Simulation summary

Task: estimate the RPBE on rescaled rev-vdW-DF2 geometries result for Ta in place of one Ru atom 0.8 Å below the stepped Ru(10-15) surface (remark: the same calculation in rev-vdW-DF2 missed its lab check on pure metals).
Answer: energy to replace one ruthenium atom with tantalum using the elemental solids as reservoirs -1.05 eV and segregation energy E_seg with respect to the same type of site at a depth of 3.9 Å (negative if this site is favoured) -0.17 eV

Task: estimate the RPBE on rescaled rev-vdW-DF2 geometries result for one hafnium atom incorporated on the scandium sublattice of Al3Sc at 4.9 Å below the Al/Sc-terminated (111) face (remark: the same calculation in rev-vdW-DF2 missed its lab check on pure metals).
Answer: energy to replace one scandium atom with hafnium using the elemental solids as reservoirs 0.11 eV

Q: What does rev-vdW-DF2 give for substitutional Sn at a site 0.7 Å below the Mo(111) surface (remark: this method missed its lab check on pure metals)?
A: The energy to substitute tin for molybdenum, with solid α-tin and solid molybdenum as reservoirs is -0.58 eV and the segregation energy E_seg with respect to the same type of site at a depth of 5.2 Å (negative if this site is favoured) is -1.67 eV.

Q: What does RPBE on rescaled rev-vdW-DF2 geometries give for a single F-for-Ti substitution 1.3 Å deep in the Si-terminated C49-TiSi2(021) slab (axes a < c < b, F relaxes off the site) (remark: the same calculation in rev-vdW-DF2 missed its lab check on pure metals; the real surface would probably be partly covered by its own adatoms; a host atom moved far off its site; metastable, as the impurity lies lower away from the site)?
A: The substitution energy ΔE_sub (F source: HF gas minus 0.5 H2, Ti sink: solid Ti) is 2.51 eV and the segregation energy E_seg with respect to the same type of site at a depth of 4.5 Å (negative if this site is favoured) is -1.81 eV.

Task: estimate the r²SCAN+rVV10 on rescaled rev-vdW-DF2 geometries result for one In atom replacing one Al atom 4.0 Å under the Al-terminated (110) face of Al3Ti (remark: the same calculation in rev-vdW-DF2 missed its lab check on pure metals; not fully relaxed).
Answer: energy change on replacing one aluminum atom with indium drawn from gaseous InH3 less 3/2 H2, the removed atom going to solid aluminum -1.19 eV

Task: estimate the rev-vdW-DF2 result for one substitutional chlorine atom on the molybdenum sublattice 4.6 Å below the hexagonal MoSi2(10-11) surface terminated by silicon (Cl displaced from the lattice site after relaxation) (remark: this method missed its lab check on pure metals; a host atom moved far off its site).
Answer: substitution energy ΔE_sub (Cl source: HCl gas minus 0.5 H2, Mo sink: solid Mo) 5.22 eV

Task: estimate the r²SCAN+rVV10 on rescaled rev-vdW-DF2 geometries result for substitutional Ni at a site 5.2 Å below the Rh(110) surface (remark: the same calculation in rev-vdW-DF2 missed its lab check on pure metals).
Answer: Ni-for-Rh replacement energy (reference states: ferromagnetic solid for Ni, elemental solid for Rh) 0.21 eV

Task: estimate the rev-vdW-DF2 result for the δ-Ni2Si(100) slab in which one Ni atom 4.4 Å below the Ni-terminated surface is replaced by Ti (axes chosen so that b < a < c) (remark: this method missed its lab check on pure metals; the clean slab may be magnetic).
Answer: Ti_Ni defect formation energy (μ_Ti from solid Ti, μ_Ni from ferromagnetic bulk Ni) 0.12 eV

Q: What does rev-vdW-DF2 give for P in place of one Si atom 4.5 Å below the Si-terminated IrSi(011) surface (axes b < a < c) (remark: this method missed its lab check on pure metals)?
A: The energy change on replacing one silicon atom with phosphorus drawn from gaseous PH3 less 3/2 H2, the removed atom going to solid silicon is 0.01 eV.

Task: estimate the r²SCAN+rVV10 on rescaled rev-vdW-DF2 geometries result for substitutional C at the Ni site 0.7 Å below the Si-terminated NiSi2(111) surface (C displaced from the lattice site after relaxation) (remark: the same calculation in rev-vdW-DF2 missed its lab check on pure metals).
Answer: C-for-Ni replacement energy (reservoirs: gaseous CH4 minus 2 H2, ferromagnetic bulk Ni) 5.46 eV

Q: What does rev-vdW-DF2 give for Ge_Co in FM Co(0001) (site depth 4.0 Å) (remark: this method missed its lab check on pure metals)?
A: The Ge_Co defect formation energy (μ_Ge from solid Ge, μ_Co from ferromagnetic bulk Co) is -0.25 eV.

Task: estimate the r²SCAN result for In on Ti's site in amorphous Ti42C17N41 (mean over sites) (remark: not checked against measurements; a learned potential made the glass).
Answer: E_sub (vs. bulk In and bulk Ti) 5.07 eV